{"compound": "bare Co(0001)", "system": "reaction C4H10O3P* + H2O → BuPO3H2 + OH* at a full inhibitor layer of butylphosphonic acid (bound by BuPO3H2 → PC4H10O3* + ½ H2; 5.4 per nm²), 1.47 nm² cell", "method": "optB88-vdW//r²SCAN+rVV10", "remark": "r2SCAN+rVV10 missed its lab check on layers' densities and losses; a structure isn't fully relaxed", "reaction energy from the separated reactants to the adsorbed products [eV]": 0.46, "overall reaction energy, separated reactants to separated products [eV]": 1.68, "ΔE_des (gaseous product) [eV]": 1.23}
{"compound": "clean TiN (100) facet", "system": "MoO2Cl2 adsorbed on a full inhibitor layer of hexafluoroacetylacetone (enol) (bound by Hhfac → C5HO2F6* + ½ H2; 2.8 per nm²), less one molecule per cell,, lateral cell area: 1.78 nm²", "method": "transition-state theory on rev-vdW-DF2//r²SCAN+rVV10", "remark": "not checked against measurements; its electronic state is in doubt; with estimated vibrations", "kB T² d ln k_des/dT for molecular desorption at 400 °C [eV]": 2.18, "decadic logarithm of the molecular desorption rate constant in s⁻¹ at 250 °C": -1.9, "decadic logarithm of the molecular desorption rate constant in s⁻¹ at 400 °C": 2.8, "decadic logarithm of the molecular desorption rate constant in s⁻¹ at 550 °C": 5.8}
{"compound": "clean ruthenium (0001) surface", "system": "reaction CCTBA → Co2(CO)5(C6H10)* + CO* (CCTBA = dicobalt hexacarbonyl tert-butylacetylene) at a full inhibitor layer of aniline (bound by aniline → C6H6N* + ½ H2; 1.9 per nm²), lateral cell area: 1.57 nm²", "method": "rev-vdW-DF2//r²SCAN+rVV10", "remark": "not checked against measurements; other bonds change too", "reaction energy from the separated reactants to the adsorbed products [eV]": -3.94}
{"compound": "pristine NiSi(010) in the Pnma setting, where b is the smallest lattice parameter", "system": "reaction Hf(NMe2)4 → C8H23HfN4* + H* (by C-H scission; Hf(NMe2)4 = tetrakis(dimethylamido)hafnium), lateral cell area: 1.13 nm²", "method": "r²SCAN+rVV10", "remark": "this method missed its lab check on barriers; crowded by its periodic images; the slab has a lower form", "ΔE‡ (from the adsorbed state) [eV]": 1.23, "transition-state energy relative to the separated reactants [eV]": -2.43}
{"compound": "bare Cu(100)", "system": "MoCl5 adsorbed on a full inhibitor layer of aniline (bound by aniline → C6H6N* + ½ H2; 3.9 per nm²), less one molecule per cell,, 1.01 nm² cell", "method": "optB88-vdW//r²SCAN+rVV10", "remark": "not checked against measurements; the inhibitors move aside, over an unknown barrier", "energy of molecular adsorption, with negative values meaning bound [eV]": -3.21}
{"compound": "clean platinum (111) surface", "system": "MoCl5 adsorbed on a full inhibitor layer of pyridine (bound by pyridine → C5H4N* + ½ H2; 4.2 per nm²), less one molecule per cell,, 1.67 nm² slab cell, gas phase at 10 Pa", "method": "transition-state theory on optB88-vdW//r²SCAN+rVV10", "remark": "not checked against measurements; the inhibitors move aside, over an unknown barrier; with estimated vibrations", "log10 of the fractional coverage of physisorbed or chemisorbed intact molecules in equilibrium with the gas at 400 °C, not counting reactions": -1.5}
{"compound": "amorphous Al2O3 with 7.2 OH per nm²", "system": "reaction O-[C4H11Si]* + MoO2Cl2 → O-MoOCl2(O[C4H11Si])* at a full inhibitor layer of butylsilane (bound by SiH3(nBu) + H* → SiC4H11* + H2; 2.7 per nm²), less one molecule per cell,, 1.11 nm² cell, gas at 10 Pa", "method": "transition-state theory on optB88-vdW//r²SCAN+rVV10", "remark": "not checked against measurements; an unconfirmed saddle; one patch of a glass that a learned potential made; the product can fall back, so it assumes a further step that takes 1 s; the slab has a lower form; the top may be a constrained point on the way into the layer; with estimated vibrations", "log10 of the net turnover frequency in s⁻¹ at 250 °C, neglecting competing reactions": -4.4, "log10 of the net turnover frequency in s⁻¹ at 400 °C, neglecting competing reactions": -6.6, "log10 of the net turnover frequency in s⁻¹ at 550 °C, neglecting competing reactions": -8.0}
{"compound": "hydroxylated monoclinic ZrO2(-111), with 4.5 bridging OH per nm², carrying the product of O-H* + Ru(dmpd)2 → O-Ru(dmpd)* + Hdmpd", "system": "H2 adsorbed, lateral cell area: 1.33 nm²", "method": "r²SCAN+rVV10", "remark": "includes a rearrangement of the surface; the precursor's own reaction is doubtful", "change in the surface-normal dipole moment per cell on adsorption, positive if its positive end is on the vacuum side [e Å]": 0.23, "ΔZPE for adsorption [eV]": 0.18, "molar entropy of adsorption (harmonic) at 250 °C and 1 bar [J/(mol K)]": -130}